Computed values

| Compound | Symmetry | Case | Functional | Remark | Result |
|---|---|---|---|---|---|
| Ag3PdNi | P2/m | - | DFT-PBEsol | doubtful | spin polarisation near the Fermi level -11.70 % |
| CoGeTi | #189 | (0001) in-plane biaxial strain of +3.6% | rVV10 | - | spin polarisation near the Fermi level 3.96 %; largest spin moment on one atom 0.543 μB; energy relative to the unstrained cell 15.57 meV/atom; mean in-plane stress, positive in tension 4.615 GPa |
| MgNiPtZn | #216 | in the unit cell of MgIrPtZn | DFT-HSE06 | - | spin polarisation near the Fermi level 5.36 %; largest spin moment on one atom 0.803 μB |
| HLiPr2Se3 | #71 | - | DFT-PBEsol | - | spin polarisation near the Fermi level 99.67 %; largest spin moment on one atom 1.957 μB |